Computed values

Within PBE+D3(BJ), As4SSe3I4 (Pm) is found to have an average As-site bond length (first coordination sphere) of 2.691 Å.
Within PET-OMat-S (machine-learned potential), VTiO4 (P-421m) is found to have an average volume per atom of 10.5 Å³ per atom.
LiBiO3 (C2/m) was studied in DFT-PBEsol, where its average electron effective mass equals 0.37 m_e.
NbTaLiNaO6 (R3) was studied in DFT-PBE, where its hole effective mass (harmonic mean over directions) equals 2.411 m_e.
CoSi (Fm-3m) was studied in DFT-r2SCAN, where its DOS within ~0.2 eV of EF equals 0.661 states/eV per atom and its mean Fermi speed equals 4.850 10⁵ m/s.
An atomically thin sheet of Sb2Se2Te (-0.8% biaxial strain in its plane) was studied in HSE06@PBE, where its calculated direct gap Eg,dir equals 1.241 eV.
Zn5CdTe6 (P3m1) was studied in PET-OMAD-S (machine-learned potential), where its bulk elastic modulus equals 46 GPa.
RbFe11O17 (R3m) was studied in DFT-r2SCAN, where its net spin moment equals 0.17 μ_B/atom.